DFT results

additional B atom in a-Ti₄₂Si₈N₅₀, in one cell, at the highest saddle of the easiest endless path, with nearby atoms N 1.39, Si 1.90, Si 2.14, Ti 2.15 Å away, without zero-point energy by r²SCAN (remark: not checked against measurements; the glass itself settled at a site, which makes this unsure; a cell of the glass isn't fully settled; the settled glass's own saddles weren't calculated, which makes the barrier unsure; for H in metallic glasses such barriers are mostly above the measured ones; a learned potential made the glass) => diffusion energy barrier 3.10 eV
free-standing La₂O₃ (112̄0) thin film of 8 cation layers (hexagonal, P-3m1), 4 adsorbed H₂O per face per 41 Å² surface unit cell, indices based on a 3.9 × 3.9 × 6.1 Å unit cell by one-shot HSE06 on r2SCAN+rVV10 orbitals and geometries (remark: not checked against measurements) => film energy relative to the bulk hexagonal (P-3m1) phase and free H₂O molecules at 0 K -234.0 meV per cation